formula, system, method, remark, result
bare TiN(100), "reaction WOCl4 → WOCl3* + Cl*, 1.16 nm² cell, gas at 10 Pa", transition-state theory on r²SCAN+rVV10, "this method missed its lab check on sticking probabilities; the product can fall back, so it assumes a further step that takes 1 s", "log10 of the net rate per site in s⁻¹, ignoring competing reactions (150 °C) 1.1; log10 of the net rate per site in s⁻¹, ignoring competing reactions (250 °C) 0.9; log10 of the net rate per site in s⁻¹, ignoring competing reactions (350 °C) 0.8; log10 of the net rate per site in s⁻¹, ignoring competing reactions (450 °C) 0.7"
clean Ru(0001) surface, "reaction [C4H10O3P]H* + HfCl4 → [C4H10O3P]HfCl3* + HCl at a full inhibitor layer of butylphosphonic acid (bound by BuPO3H2 → PC4H10O3* + ½ H2; 5.7 per nm²), less one molecule per cell,, A = 1.57 nm², P = 10 Pa", transition-state theory on rev-vdW-DF2//r²SCAN+rVV10, "not checked against measurements; from a constrained structure, not a true saddle; the reference layer relaxed to a lower form; the top may be a constrained point on the way into the layer; with estimated vibrations", "log10 of the net rate per site in s⁻¹, ignoring competing reactions (150 °C) -20.1; log10 of the net rate per site in s⁻¹, ignoring competing reactions (250 °C) -16.3; log10 of the net rate per site in s⁻¹, ignoring competing reactions (350 °C) -13.6"
methylated a-SiO₂ (SiOCH model) with 2.8 Si-CH₃ and 1.4 OH per nm², "reaction O-H* + Ru(tmm)(CO)3 → O-Ru(CO)3(tmm·H)* (Ru(tmm)(CO)3 = tricarbonyl(trimethylenemethane)ruthenium) at a full inhibitor layer of butyl(dimethylamino)dimethylsilane (bound by SiMe2(nBu)(NMe2) + H* → SiC6H15* + C2H7N; 0.7 per nm²), A = 1.45 nm², P = 10 Pa", transition-state theory on r²SCAN+rVV10, "not checked against measurements; a higher saddle may lie on the way; an unconfirmed saddle; one patch of a glass that a learned potential made; the product can fall back, so it assumes a further step that takes 1 s; the slab may have a lower form; with estimated vibrations", "log10 of the net rate per site in s⁻¹, ignoring competing reactions (150 °C) -15.6; log10 of the net rate per site in s⁻¹, ignoring competing reactions (250 °C) -15.3; log10 of the net rate per site in s⁻¹, ignoring competing reactions (350 °C) -15.1"
non-crystalline Si₃N₄ with 4.3 surface NH₂ and 4.3 surface NH per square nanometer, "reaction N-H* + Ru(EtCp)(dmpd) → N-Ru(EtCp)* + Hdmpd (Ru(EtCp)(dmpd) = (2,4-dimethylpentadienyl)(ethylcyclopentadienyl)ruthenium) at a full inhibitor layer of acetic acid (bound by AcOH + NH2* → C2H3O2* + NH3; 4.3 per nm²), A = 1.16 nm², P = 10 Pa", transition-state theory on HSE06-D3(BJ)//r²SCAN+rVV10, "not checked against measurements; from a constrained structure, not a true saddle; its edge-sharing tetrahedra may be unusually reactive; one patch of a glass that a learned potential made; the slab has a lower form; with estimated vibrations", "log10 of the net rate per site in s⁻¹, ignoring competing reactions (150 °C) -27.8; log10 of the net rate per site in s⁻¹, ignoring competing reactions (250 °C) -22.6; log10 of the net rate per site in s⁻¹, ignoring competing reactions (350 °C) -19.1"